First-principles data

Compound & Symmetry & Case & Theory & Remark & Result \\
\hline
Sr$_2$RuO$_2$S$_2$ & #44 & under biaxial strain of +2% in the (001) plane & SevenNet-l3i5 (machine-learned potential) & - & strain energy 6.575 meV atom⁻¹; mean in-plane stress σ$_∥$ (positive = tensile) 2.542 GPa \\
TaNbC2 & P-6 & +2.25% uniaxial strain along [0001], other dimensions held & PET-OMat-S (machine-learned potential) & - & strain energy 10.78 meV atom⁻¹; uniaxial normal stress (compression negative) 12.06 GPa \\
cubic SrTiO$_3$ & #221 & +3% (001) biaxial strain, out-of-plane dimension fixed & PBE & - & strain energy 25.71 meV atom⁻¹; mean in-plane stress σ$_∥$ (positive = tensile) 10.25 GPa \\
In$_3$GaSe$_3$S & #156 & under biaxial strain of +2% in the (0001) plane & PET-MAD-S 1.6+D3(BJ) (machine-learned potential) & - & strain energy 6.115 meV atom⁻¹; mean in-plane stress σ$_∥$ (positive = tensile) 1.728 GPa \\
ordered AlAs$_{0.5}$Sb$_{0.5}$ & #21 & -4.5% [100] uniaxial strain, lateral dimensions fixed & PET-OMat-S (machine-learned potential) & - & strain energy 15.29 meV atom⁻¹; uniaxial normal stress (compression negative) -4.126 GPa \\
MgPt$_3$N$_3$F$_3$ & #6 & under biaxial strain of -3% in the (001) plane & PET-MAD-S 1.6 (machine-learned potential) & - & strain energy 28.66 meV atom⁻¹; mean in-plane stress σ$_∥$ (positive = tensile) -10.72 GPa \\
ordered Ga$_{0.5}$Al$_{1.5}$O$_3$ & #146 & under uniaxial strain of +2% in the [0001] direction & PBEsol & - & strain energy 3.970 meV atom⁻¹; uniaxial normal stress (compression negative) 7.465 GPa \\
ordered Cd$_{0.5}$Zn$_{0.5}$O & #156 & under biaxial strain of -1.5% in the (0001) plane & PBEsol & - & strain energy 3.014 meV atom⁻¹; mean in-plane stress σ$_∥$ (positive = tensile) -2.195 GPa \\
PbCdS$_2$O$_6$ & #6 & +3% [001] uniaxial strain, lateral dimensions fixed & PBEsol & - & strain energy 2.222 meV atom⁻¹; uniaxial normal stress (compression negative) 2.145 GPa \\
In3GaAs4 & P-43m & +1.6% uniaxial strain along [111] & vdW-DF-cx & - & strain energy 1.847 meV atom⁻¹; uniaxial normal stress (compression negative) 1.377 GPa \\
WMo$_3$S$_7$Se & #156 & under biaxial strain of +2% in the (0001) plane & GFN1-xTB (tight binding) & doubtful: it relaxed to a cell whose proportions differ from the given one's by over 8% & strain energy 8.287 meV atom⁻¹; mean in-plane stress σ$_∥$ (positive = tensile) 3.607 GPa \\
Ga$_{2}$AlInO$_{6}$ & Cm, no. 8 & +1.2% uniaxial strain along [100] & SevenNet-l3i5 (machine-learned potential) & - & strain energy 0.672 meV atom⁻¹; uniaxial normal stress (compression negative) 1.533 GPa \\
VP$_2$O$_7$ & #4 & under biaxial strain of +1.2% in the (100) plane & SevenNet-0 (machine-learned potential) & - & strain energy 0.908 meV atom⁻¹; mean in-plane stress σ$_∥$ (positive = tensile) 0.910 GPa \\
HgZnSSe & #160 & -3.6% [0001] uniaxial strain, lateral dimensions fixed & PBEsol & - & strain energy 11.62 meV atom⁻¹; uniaxial normal stress (compression negative) -4.217 GPa \\
AlNbTe$_4$ (aluminum niobium telluride) & #23 & sheared by +4.5% between the [010] and [001] axes & rev-vdW-DF2 & - & strain energy 1.845 meV atom⁻¹; shear stress 0.379 GPa \\
HgBr (mercury bromide) & #139 & under uniaxial strain of +1.6% in the [100] direction & MACE-MPA-0+D3(BJ) (machine-learned potential) & - & strain energy 0.176 meV atom⁻¹; uniaxial normal stress (compression negative) 0.111 GPa \\